DFT results

Q: What does PBEsol give for a Zr4ZnSb(101) slab (P4/mcc) (t_film = 6.5 Å)?
A: The average DOS within approximately ±0.2 eV of the Fermi level is 1.238 states/eV per atom.

Q: What does r2SCAN give for the (11-20) surface of BaAu3Si (R3m) (10.1 Å film) (remark: doubtful: the cells may differ in a second way, such as a distortion that only some of them made, so their differences needn't come from the stated change)?
A: The average DOS within approximately ±0.2 eV of the Fermi level is 0.514 states/eV per atom.

Q: What does HSE06 give for Rh_Ga^{×} (next to 4 Fe and 8 Rh) in FeRh4AuGa2 (P4/mmm) (32 atoms/cell)?
A: The average DOS within approximately ±0.4 eV of the Fermi level is 0.418 states/eV per atom, the DOS spin polarization near E_F is -15.29 % and the largest on-site spin moment is 3.661 μ_B.

Task: estimate the LDA result for Zr2RuRh (Amm2) (remark: doubtful: it includes the strain energy of another functional's geometry).
Answer: energy relative to the composition-weighted average of ZrRh and ZrRu in their Cmcm forms -20.74 meV per atom

Task: estimate the HSE06 result for In substituting for Pd (site 2 of 3) in La4PtPd3 (Pmm2) (8.33% In).
Answer: average DOS within approximately ±0.4 eV of the Fermi level 0.624 states/eV per atom

Task: estimate the HSE06 result for the (100) surface of Na2Fe2OSe2 (I4/mmm) (4.0 Å film) (remark: doubtful: it includes the strain energy of another functional's geometry).
Answer: specific surface energy 0.6 J/m^2

Task: estimate the r²SCAN+SOC result for a SrZn2Al5(010) slab (Immm) (t_film = 7.3 Å).
Answer: computed band-gap energy 0.0 eV

Q: What does r2SCAN give for C_i^{×} in ordered Cd0.5Hg0.5C2N2S2 (P1) (28 atoms/cell)?
A: The maximum displacement of a host atom from its unrelaxed position is 1.002 Å.

Q: What does r2SCAN give for V_Se^{×} in a sheet of Sb2SSeTe (20 atoms/cell) (remark: doubtful)?
A: The electron affinity χ is 4.3 eV.

Q: What does EAM (force field) give for FePdPt3 (P-1)?
A: The θ_D^el is 279.0 K.

Q: What does PBEsol give for Co2PtAl3 (P2/m)?
A: The θ_D^el is 480.4 K.

Task: estimate the HSE06 result for O_B in AlB2 (aluminium diboride) (P6/mmm) (1 out of 36).
Answer: average DOS within approximately ±0.4 eV of the Fermi level 0.091 states/eV per atom